DFT results

Task: estimate the DFT-PBEsol result for Ga4P2AsSb [Cm].
Answer: computed band gap 0.00 eV

Task: estimate the DFT (LDA) result for a freestanding sheet of monoclinic ZrTiTe4 [C2/m] (layer number N = 1).
Answer: computed band gap 0.00 eV

Q: What does DFT-PBEsol give for Ge2SnTe4 [C2/m]?
A: The computed band gap is 0.00 eV.

Task: estimate the DFT-r2SCAN result for the (100) surface of AgCo2NiF8 [Cmmm] (9.9 Å film) (remark: not the ground state).
Answer: computed band gap 0.00 eV

Task: estimate the DFT-HSE06 result for monoclinic Ti2VC2(001) [C2/m] (11.0 Å thick film).
Answer: computed band gap 0.00 eV

Q: What does DFT-PBEsol give for orthorhombic BaSbO2Cl [Cmcm]?
A: The computed band gap is 2.92 eV.

Q: What does DFT-HSE06 give for tetragonal LaCuIrGe2(100) [I-4m2] (8.3 Å thick film)?
A: The computed band gap is 0.00 eV.

Q: What does DFT-PBEsol give for tetragonal PtAuAgZn(110) [P4mm] (6.1 Å thick film)?
A: The computed band gap is 0.00 eV.